Simulation summary

La2LuSi2 [P4/mbm] / DFT (r2SCAN) / ρλ along the worst axis 27.1 ×10⁻¹⁶ Ω m²
triclinic C10H18O4Pb [P-1] / r²SCAN+rVV10 / ΔE_f -0.43 eV atom⁻¹
orthorhombic La3Fe [Cmcm] / DFT (r2SCAN) / Drude plasma frequency 2.19 eV / √⟨v_F²⟩ 2.49 ×10⁵ m/s / ρ_0 × λ 28.0 ×10⁻¹⁶ Ω m² / smallest principal plasma frequency 1.64 eV / maximum Drude plasma frequency 2.82 eV / ρλ along the most favorable axis 17.9 ×10⁻¹⁶ Ω m²
orthorhombic NbSi [Cmcm] / DFT (r2SCAN) / average Bader volume of Nb 14.6 Å3 / average Bader volume of Si 16.1 Å3
K3Al2P3 [P21/m] / hybrid DFT (HSE06) / theoretical band-gap energy 2.56 eV
hexagonal Mg3AgAl3Ge2 [P-62m] / DFT (r2SCAN) / average Bader volume of Mg 6.5 Å3 / average Bader volume of Ag 34.2 Å3 / average Bader volume of Al 12.1 Å3 / average Bader volume of Ge 36.6 Å3
tetragonal PbSnGeBr6 [P42nm] / r²SCAN+rVV10 / theoretical band-gap energy 1.87 eV
La2MnIr4Ge3 [P-4m2] / DFT (r2SCAN) / Mn-site μ_spin magnitude (incl. SOC) 3.62 μ_B
rhombohedral KRaCl3 [R-3] / r²SCAN+rVV10 / volume per atom 37.1 Å3/atom
triclinic C32H16GeI2N8 [P-1] / hybrid DFT (HSE06) / theoretical smallest direct band-gap energy E_g,dir 1.40 eV / theoretical band gap with SOC 1.40 eV / theoretical smallest direct gap including spin–orbit coupling (SOC) 1.40 eV
monoclinic Ta8VGa2 [C2/m] / DFT (r2SCAN) / N(E_F) 0.80 per eV per atom
monoclinic Tl2ZrSe3 [P21/m] / r²SCAN+rVV10 / E_hull 0.0 meV per atom / cohesive energy E_c 4.18 eV atom⁻¹ / density 7.30 g/cm3 / formation energy with SOC -1.006 eV atom⁻¹